{"compound": "magnesium mercury sulfide MgHg3S4", "space_group": "R3m", "system": "+0.8% biaxial strain in the (0001) plane", "method": "MACE-MPA-0+D3(BJ) (machine-learned potential)", "V/N [Å3/atom]": 25.4}